Computed values

| Crystal | System | Method | Remark | Result |
|---|---|---|---|---|
| niobium sulfide NbS₂ | 2D sheet, two monolayers stacked with a 180° twist, sulfur over hollow sites | LDA+SOC | - | mean density of states in a window of roughly ±0.2 eV centred on EF 0.820 states/eV per atom |
| indium telluride In₂Te₃ | 2D sheet, parallel-stacked bilayer, Te on top of In | DFT (LDA) | - | mean density of states in a window of roughly ±0.2 eV centred on EF 0.553 states/eV per atom |
| TaS2 | sheet, two layers, parallel, S over a hollow | DFT (LDA) | - | mean density of states in a window of roughly ±0.2 eV centred on EF 0.748 states/eV per atom |
| CrPI | 2D sheet | rev-vdW-DF2 | - | mean density of states in a window of roughly ±0.2 eV centred on EF 0.646 states/eV per atom; spin polarisation near the Fermi level 99.18 %; largest single-site spin moment (m_max) 2.298 μ_B |
| tin telluride SnTe₂ | 2D sheet, bilayer, 180° twist, Te on top of Sn | r²SCAN+D3(BJ) | doubtful | mean density of states in a window of roughly ±0.2 eV centred on EF 0.356 states/eV per atom |
| VSSe | sheet, two layers, turned 180°, Se over Se | PBE+D3(BJ) | - | mean density of states in a window of roughly ±0.2 eV centred on EF 0.615 states/eV per atom; spin polarisation near the Fermi level -0.18 %; largest single-site spin moment (m_max) 0.525 μ_B |
| iron iodide FeI₂ | 2D sheet, 2L, θ = 0°, I aligned over a deeper I atom | DFT-r2SCAN | - | mean density of states in a window of roughly ±0.2 eV centred on EF 0.893 states/eV per atom; spin polarisation near the Fermi level -100 %; largest single-site spin moment (m_max) 3.505 μ_B |
| SnSeTe | 2D sheet, parallel bilayer, Te-on-Te stacking | revPBE+D3(BJ) | - | mean density of states in a window of roughly ±0.2 eV centred on EF 0.307 states/eV per atom; binding energy per unit area between the two layers 0.612 J m⁻² |